DFT results

At the transition-state theory on r²SCAN+rVV10 level, the reaction MoO2(acac)2 → MoO(acac)2* + O* (MoO2(acac)2 = bis(acetylacetonato)dioxomolybdenum) at a full inhibitor layer of butanethiol (bound by BuSH → C4H9S* + ½ H2; 6.1 per nm²) on W(110) (clean surface) (supercell area 1.48 nm², p_gas = 10 Pa) (remark: not checked against measurements; from a constrained structure, not a true saddle; with estimated vibrations) shows an Arrhenius activation energy of the reaction from the adsorbed state at 250 °C of 5.86 eV, a log10 of the attempt frequency for reaction from the adsorbed state in s⁻¹ at 250 °C of 9.1, a base-10 logarithm of the unimolecular rate constant from the adsorbed state in s⁻¹ at 250 °C of -47.4 and a log10 of the fraction of impinging molecules that react at 250 °C of -60.3.
According to rev-vdW-DF2//r²SCAN+rVV10, the reaction N-H* + Ru(EtCp)2 → N-Ru(EtCp)* + EtCpH (Ru(EtCp)2 = bis(ethylcyclopentadienyl)ruthenium) on monoclinic HfO₂(001) (aminated, bridging NH₂: 3.8 nm⁻², bridging OH: 3.8 nm⁻²) (surface cell area 1.06 nm²) (remark: r2SCAN+rVV10 missed its lab check on barriers; crowded by its periodic images; the slab has a lower form) has an activation barrier relative to the adsorbed state of 2.56 eV.
At the transition-state theory on HSE06-D3(BJ)//r²SCAN+rVV10 level, the reaction CCTBA → Co2(CO)5(C6H10)* + CO (CCTBA = dicobalt hexacarbonyl tert-butylacetylene) at a full inhibitor layer of (dimethylamino)trimethylsilane (bound by SiMe3(NMe2) + H* → SiC3H9* + C2H7N; 2.8 per nm²), less one molecule per cell, on a-SiO₂ with an OH site density of 4.1 sites/nm² (supercell area 1.45 nm², p_gas = 10 Pa) (remark: not checked against measurements; from a constrained structure, not a true saddle; its electronic state is in doubt; one patch of a glass that a learned potential made; the slab has a lower form; with estimated vibrations) shows a log10(net TOF / s⁻¹) at 150 °C, without competing reactions of -8.1, a log10(net TOF / s⁻¹) at 250 °C, without competing reactions of -6.6 and a log10(net TOF / s⁻¹) at 350 °C, without competing reactions of -5.6.
At the transition-state theory on r²SCAN+rVV10 level, the reaction TiI4 → TiI3* + I* at a full inhibitor layer of aniline (bound by aniline → C6H6N* + ½ H2; 4.5 per nm²), less one molecule per cell, on bare TiN(100) surface (supercell area 1.78 nm², p_gas = 10 Pa) (remark: not checked against measurements; from a constrained structure, not a true saddle; the product can fall back, so it assumes a further step that takes 1 s; the top may be a constrained point on the way into the layer; with estimated vibrations) shows a log10(net TOF / s⁻¹) at 250 °C, without competing reactions of -3.3, a log10(net TOF / s⁻¹) at 400 °C, without competing reactions of -5.6 and a log10(net TOF / s⁻¹) at 550 °C, without competing reactions of -7.0.
According to optB88-vdW//r²SCAN+rVV10, the reaction RuO4 → RuO3* + O* at a full inhibitor layer of (dimethylamino)dimethyl(octyl)silane (bound by SiMe2(nOct)(NMe2) → SiC12H28N* + ½ H2; 1.9 per nm²) on Ru(0001) (clean surface) (surface cell area 1.57 nm²) (remark: not checked against measurements; an unconfirmed saddle) has a transition-state energy relative to the separated reactants of -4.84 eV and a transition-state energy difference between the inhibited and uninhibited surfaces (inhibited − uninhibited, each at its best site) of -0.28 eV.
At the transition-state theory on rev-vdW-DF2//r²SCAN+rVV10 level, the reaction RuCpEt(CO)2 → Ru(C5H5)Et(CO)* + CO* (RuCpEt(CO)2 = dicarbonyl(cyclopentadienyl)(ethyl)ruthenium) at a full inhibitor layer of butanethiol (bound by BuSH → C4H9S* + ½ H2; 6.1 per nm²) on Cu(111) (clean surface) (supercell area 1.48 nm², p_gas = 10 Pa) (remark: not checked against measurements; a surface atom is drawn up, over an unknown barrier; from a constrained structure, not a true saddle; its electronic state is in doubt; the final products' energy is unknown; with estimated vibrations) shows a log10(net TOF / s⁻¹) at 150 °C, without competing reactions of -42.9, a log10(net TOF / s⁻¹) at 250 °C, without competing reactions of -35.1 and a log10(net TOF / s⁻¹) at 350 °C, without competing reactions of -29.7.
At the transition-state theory on optB88-vdW//r²SCAN+rVV10 level, the reaction C6H12BO3* + H* → C6H13BO3 at a full inhibitor layer of pinacolborane (bound by HBpin + H* → BC6H12O2* + H2; 2.7 per nm²) on a-Al₂O₃ with an OH site density of 7.2 sites/nm² (surface cell area 1.11 nm²) (remark: r2SCAN+rVV10 missed its lab check on layers' densities and losses; one patch of a glass that a learned potential made; the slab has a lower form) shows a log10(net TOF / s⁻¹) at 150 °C, without competing reactions of 0.8, a log10(net TOF / s⁻¹) at 250 °C, without competing reactions of 4.3, a log10(net TOF / s⁻¹) at 350 °C, without competing reactions of 6.6 and a log10(net TOF / s⁻¹) at 450 °C, without competing reactions of 8.2.
According to transition-state theory on r²SCAN+rVV10, the reaction Ru(tmm)(CO)3 → RuC6H6O2* + CO* (Ru(tmm)(CO)3 = tricarbonyl(trimethylenemethane)ruthenium) on 0.50 ML O/Mo(110) in the (2×1) phase (3-fold hollow sites) (supercell area 1.12 nm², p_gas = 10 Pa) (remark: this method missed its lab check on sticking probabilities; a lower, reacted state exists; the product can fall back, so it assumes a further step that takes 1 s; with estimated vibrations) has a log10(net TOF / s⁻¹) at 150 °C, without competing reactions of -1.2, a log10(net TOF / s⁻¹) at 250 °C, without competing reactions of -3.9, a log10(net TOF / s⁻¹) at 350 °C, without competing reactions of -5.7 and a log10(net TOF / s⁻¹) at 450 °C, without competing reactions of -7.0.